Simulation summary

1. amorphous InGaZnO_x (In/Ga/Zn molar ratio 1/2/1), metal with a share of the trapped electrons at an O vacancy (charge 0): HSE06 on r2SCAN geometries (remark: such values missed their lab check; a learned potential made the glass; some sites include a lasting rearrangement of the glass) magnitude of the ⁶⁷Zn quadrupole coupling constant C_Q, averaged over 5 sites where the metal is Zn 17.9 MHz, unsigned ⁶⁷Zn QCC (C_Q), min. over 5 Zn sites 9.6 MHz, unsigned ⁶⁷Zn QCC (C_Q), max. over 5 Zn sites 29.7 MHz, standard deviation (1σ) of the magnitude of the ⁶⁷Zn quadrupolar coupling constant C_Q over 5 Zn sites 7.8 MHz, ⁷¹Ga nuclear quadrupole coupling constant C_Q (mean absolute value, 38 sites with Ga in that position) 20.0 MHz, min abs(C_Q) of ⁷¹Ga for 38 sites with Ga as that atom 6.4 MHz